First-principles data

| Formula | Case | Functional | Remark | Result |
|---|---|---|---|---|
| amorphous In-Ga-Zn-O (In:Ga:Zn = 1:3:2) | O atom (bonded to 1 In, 1 Ga and 2 Zn; 3.16 Å from the defect) at interstitial H (charge -1; as H on metal; nearest metals Ga at 1.6 Å, Zn at 1.8 Å, Ga at 3.1 Å, In at 3.2 Å and Ga at 3.3 Å) | LAK on r²SCAN geometries | such values missed their lab check; a learned potential made the glass; usually not the lowest form at this charge | ¹⁷O quadrupole coupling constant (C_Q) -2.07 MHz |
| amorphous In-Ga-Zn-O (In:Ga:Zn = 1:3:6) | O atom (bonded to 2 In, 1 Ga and 1 Zn; 2.70 Å from the defect) at an O vacancy holding one H (charge -1; as H on metal; the missing O was bonded to 3 In and 1 Zn; nearest metals In at 2.1 Å, Zn at 2.3 Å, In at 2.4 Å, In at 2.4 Å and In at 3.1 Å) | r2SCAN | such values missed their lab check; a learned potential made the glass; it may ionize in a larger cell; metals trap two of the electrons, and in HSE06 such forms are almost never as stable as charge +1 | ¹⁷O quadrupole coupling constant (C_Q) 2.59 MHz; η (EFG) 0.29 |
| amorphous Ga-Zn oxide (Ga:Zn = 1:1) | O atom (bonded to 2 Ga and 1 Zn at 1.79 to 2.11 Å), defect-free, quenched sample 5 | r2SCAN | such values missed their lab check; a learned potential made the glass | ¹⁷O quadrupole coupling constant (C_Q) 5.69 MHz; η (EFG) 0.19 |
| amorphous indium zinc oxide with an atomic In:Zn ratio of 1:1 | O atom (bonded to 1 In and 2 Zn; to 2 In and 2 Zn without the defect; 3.05 Å from the defect) at an O vacancy (charge +2; the missing O was bonded to 2 In and 2 Zn; nearest metals Zn at 2.1 Å, In at 2.3 Å, Zn at 2.5 Å, In at 3.0 Å and In at 3.6 Å) | r2SCAN | such values missed their lab check; a learned potential made the glass; includes a lasting rearrangement of the glass; the sign means little, as η is near 1 | ¹⁷O quadrupole coupling constant (C_Q) -1.76 MHz; η (EFG) 1 |
| amorphous indium gallium oxide with an atomic In:Ga ratio of 1:1 | O atom (bonded to 2 In and 1 Ga; 3.85 Å from the defect) at two interstitial H from a split H2 (charge 0; as one H on metal and a hydroxyl; the metals nearest to either H are In at 1.8 Å, Ga at 2.3 Å, In at 2.7 Å, In at 2.7 Å and In at 2.8 Å) | LAK on r²SCAN geometries | such values missed their lab check; a learned potential made the glass; the sign means little, as η is near 1 | ¹⁷O quadrupole coupling constant (C_Q) -5.35 MHz |
| amorphous Ga2O3 | O atom (bonded to 3 Ga at 1.81 to 2.00 Å), defect-free, quenched sample 5 | r2SCAN | such values missed their lab check; a learned potential made the glass | ¹⁷O quadrupole coupling constant (C_Q) 5.27 MHz; η (EFG) 0.82 |
| amorphous indium zinc oxide with an atomic In:Zn ratio of 1:2 | O atom (neighbours Zn at 1.97 Å (which has 4 O), Zn at 2.01 Å (4 O), In at 2.15 Å (6 O), Zn at 2.20 Å (4 O); 3.18 Å from the defect) at an O vacancy (charge 0; the missing O was bonded to 2 In and 2 Zn; nearest metals In at 1.7 Å, Zn at 2.1 Å, Zn at 2.4 Å, In at 2.6 Å and Zn at 3.2 Å) | HSE06 on r²SCAN geometries | such values missed their lab check; a learned potential made the glass; it may ionize in a larger cell | ¹⁷O quadrupole coupling constant (C_Q) -1.88 MHz; η (EFG) 0.61 |
| amorphous indium gallium oxide with an atomic In:Ga ratio of 1:2 | O atom (bonded to 1 In and 2 Ga; 2.91 Å from the defect) at interstitial H (charge +1; as a hydroxyl; nearest metals Ga at 2.5 Å, In at 2.6 Å, Ga at 2.7 Å, Ga at 2.8 Å and In at 3.2 Å) | HSE06 on r²SCAN geometries | such values missed their lab check; a learned potential made the glass | ¹⁷O quadrupole coupling constant (C_Q) 6.33 MHz |
| amorphous In-Ga-Zn-O (In:Ga:Zn = 1:1:2) | O atom (bonded to 1 In, 1 Ga and 1 Zn; to 2 In, 1 Ga and 1 Zn without the defect; 2.43 Å from the defect) at an O vacancy with one H 3.1 Å away (charge -1; as H on metal; the missing O was bonded to 1 In, 1 Ga and 2 Zn; the metals nearest to the vacant site are In at 1.7 Å, In at 2.1 Å, Zn at 2.2 Å, Ga at 2.7 Å and Zn at 3.2 Å) | LAK on r²SCAN geometries | such values missed their lab check; a learned potential made the glass; metals trap two of the electrons, and in HSE06 such forms are almost never as stable as charge +1; includes a lasting rearrangement of the glass | ¹⁷O quadrupole coupling constant (C_Q) 4.30 MHz |
| amorphous In-Ga-Zn-O (In:Ga:Zn = 2:1:3) | O atom (bonded to 1 In, 2 Ga and 1 Zn; 3.52 Å from the defect) at an O vacancy holding one H (charge +1; as H on metal; the missing O was bonded to 1 In, 1 Ga and 2 Zn; nearest metals Zn at 1.8 Å, Zn at 1.9 Å, In at 2.2 Å, Ga at 2.3 Å and Zn at 3.4 Å) | HSE06 on r²SCAN geometries | such values missed their lab check; a learned potential made the glass | ¹⁷O quadrupole coupling constant (C_Q) 2.38 MHz |
| amorphous indium gallium oxide with an atomic In:Ga ratio of 3:1 | O atom (bonded to 3 In; 2.85 Å from the defect) at interstitial H (charge -1; as a hydroxyl; nearest metals In at 2.5 Å, In at 2.6 Å, In at 2.8 Å, In at 3.0 Å and In at 3.3 Å) | LAK on r²SCAN geometries | such values missed their lab check; a learned potential made the glass; it may ionize in a larger cell; metals trap two of the electrons, and in HSE06 such forms are almost never as stable as charge +1 | ¹⁷O quadrupole coupling constant (C_Q) 4.09 MHz |
| amorphous In-Ga-Zn-O (In:Ga:Zn = 1:4:1) | O atom (bonded to 3 Ga; 3.46 Å from the defect) at interstitial H (charge -1; as a hydroxyl; nearest metals Ga at 2.4 Å, Ga at 2.4 Å, Ga at 2.5 Å, In at 2.6 Å and Ga at 2.8 Å) | LAK on r²SCAN geometries | such values missed their lab check; a learned potential made the glass; metals trap two of the electrons, and in HSE06 such forms are almost never as stable as charge +1; includes a lasting rearrangement of the glass | ¹⁷O quadrupole coupling constant (C_Q) 5.81 MHz |
| amorphous In-Ga-Zn-O (In:Ga:Zn = 2:1:2) | O atom (bonded to 1 In and 3 Zn at 1.96 to 2.16 Å), pristine structure from quench run 6 | r2SCAN | such values missed their lab check; a learned potential made the glass | ¹⁷O quadrupole coupling constant (C_Q) 3.26 MHz; η (EFG) 0.38 |
| amorphous In-Ga-Zn-O (In:Ga:Zn = 2:3:1) | O atom (bonded to 1 In and 2 Ga at 1.84 to 2.15 Å) (the higher in coupling of 2 such), pristine structure from quench run 7 | r2SCAN | such values missed their lab check; a learned potential made the glass | ¹⁷O quadrupole coupling constant (C_Q) 4.59 MHz; η (EFG) 0.56 |
| amorphous indium gallium oxide with an atomic In:Ga ratio of 1:5 | O atom (bonded to 3 Ga at 1.82 to 1.89 Å) (the lower in coupling of 2 such), pristine structure from quench run 8 | HSE06 on r²SCAN geometries | such values missed their lab check; a learned potential made the glass | ¹⁷O quadrupole coupling constant (C_Q) 5.05 MHz |
| amorphous In-Ga-Zn-O (In:Ga:Zn = 5:1:6) | O atom (bonded to 1 Ga and 3 Zn; 3.57 Å from the defect) at an O vacancy with one H 2.7 Å away (charge -1; as H on metal; the missing O was bonded to 1 In and 3 Zn; the metals nearest to the vacant site are Zn at 1.6 Å, Zn at 1.8 Å, In at 2.0 Å, Zn at 2.2 Å and Zn at 3.1 Å) | r2SCAN | such values missed their lab check; a learned potential made the glass; it may ionize in a larger cell; metals trap two of the electrons, and in HSE06 such forms are almost never as stable as charge +1 | ¹⁷O quadrupole coupling constant (C_Q) -3.90 MHz; η (EFG) 0.16 |
| amorphous In-Ga-Zn oxide (In:Ga:Zn = 3:2:1) | O atom (bonded to 2 In and 1 Ga at 1.82 to 2.19 Å), defect-free, quenched sample 8 | HSE06 on r²SCAN geometries | such values missed their lab check; a learned potential made the glass | ¹⁷O quadrupole coupling constant (C_Q) 5.99 MHz |
| amorphous In-Zn oxide (In:Zn = 2:1) | O atom (bonded to 4 In; 3.43 Å from the defect) at interstitial H (charge +1; as a hydroxyl; nearest metals Zn at 2.3 Å, In at 2.6 Å, In at 2.7 Å, In at 2.8 Å and In at 3.0 Å) | HSE06 on r²SCAN geometries | such values missed their lab check; a learned potential made the glass; the sign means little, as η is near 1 | ¹⁷O quadrupole coupling constant (C_Q) 1.12 MHz |
| amorphous In-Ga-Zn oxide (In:Ga:Zn = 2:1:1) | O atom (bonded to 2 In, 1 Ga and 1 Zn; 4.00 Å from the defect) at an O vacancy with one H 2.2 Å away (charge -1; as H on metal; the missing O was bonded to 1 In and 2 Ga; the metals nearest to the vacant site are Ga at 1.0 Å, Ga at 1.8 Å, In at 2.7 Å, In at 3.0 Å and Zn at 3.4 Å) | LAK on r²SCAN geometries | such values missed their lab check; a learned potential made the glass; metals trap two of the electrons, and in HSE06 such forms are almost never as stable as charge +1 | ¹⁷O quadrupole coupling constant (C_Q) -1.10 MHz |
| amorphous indium zinc oxide with an atomic In:Zn ratio of 5:1 | O atom (bonded to 4 In; 2.90 Å from the defect) at interstitial H (charge +1; as a hydroxyl; nearest metals Zn at 2.3 Å, In at 2.4 Å, In at 2.4 Å, In at 2.6 Å and In at 3.7 Å) | HSE06 on r²SCAN geometries | such values missed their lab check; a learned potential made the glass | ¹⁷O quadrupole coupling constant (C_Q) -1.45 MHz |
| amorphous In-Ga-Zn-O (In:Ga:Zn = 4:1:1) | O atom (bonded to 3 In; 2.72 Å from the defect) at an O vacancy holding two H (charge 0; as two H on metals; the missing O was bonded to 4 In; nearest metals In at 2.1 Å, In at 2.2 Å, In at 2.3 Å, In at 2.4 Å and Ga at 3.2 Å) | r2SCAN | such values missed their lab check; a learned potential made the glass | ¹⁷O quadrupole coupling constant (C_Q) 5.62 MHz; η (EFG) 0.20 |
| amorphous In-Ga-Zn-O (In:Ga:Zn = 1:2:1) | O atom (bonded to 2 In, 1 Ga and 1 Zn; to 1 In, 1 Ga and 1 Zn without the defect; 2.58 Å from the defect) at an O vacancy with two H 2.2 and 4.7 Å away (charge +2; as one H on metal and a hydroxyl; the missing O was bonded to 2 In, 1 Ga and 1 Zn; the metals nearest to the vacant site are Zn at 2.0 Å, Ga at 2.1 Å, In at 2.5 Å, In at 2.9 Å and Ga at 3.2 Å) | LAK on r²SCAN geometries | such values missed their lab check; a learned potential made the glass | ¹⁷O quadrupole coupling constant (C_Q) 1.72 MHz |
| amorphous gallium zinc oxide with an atomic Ga:Zn ratio of 2:1 | O atom (bonded to 2 Ga and 1 Zn; 3.15 Å from the defect) at an O vacancy holding two H (charge +2; as one H on metal and a hydroxyl; the missing O was bonded to 2 Ga and 2 Zn; nearest metals Ga at 1.7 Å, Ga at 2.3 Å, Zn at 2.4 Å, Zn at 2.5 Å and Ga at 3.5 Å) | HSE06 on r²SCAN geometries | such values missed their lab check; a learned potential made the glass | ¹⁷O quadrupole coupling constant (C_Q) 4.97 MHz |
| amorphous In-Ga-Zn-O (In:Ga:Zn = 4:2:3) | O atom (bonded to 2 In, 1 Ga and 1 Zn; 3.55 Å from the defect) at an O vacancy with one H 2.2 Å away (charge -1; as H on metal; the missing O was bonded to 2 In and 2 Ga; the metals nearest to the vacant site are In at 1.5 Å, Zn at 1.7 Å, In at 2.3 Å, Ga at 2.8 Å and Ga at 3.7 Å) | r2SCAN | such values missed their lab check; a learned potential made the glass; metals trap two of the electrons, and in HSE06 such forms are almost never as stable as charge +1 | ¹⁷O quadrupole coupling constant (C_Q) 2.14 MHz; η (EFG) 0.67 |